DFT results

beta-silicon nitride, H–vacancy complex (Hᵢ–Va_N), charge -3, spin 1/2, on the N site with 3 Si at a mean 1.74 Å, about Cs symmetry, nucleus: N with 3 Si at 1.68 to 1.96 Å, 1.96 Å from the atom with the most spin, mean of 2 alike | r2SCAN on HSE06 geometries | ¹⁴N quadrupole coupling constant e²qQ/h -1.96 MHz | spin-up minus spin-down electron count in the atom's Voronoi cell 0.023 electrons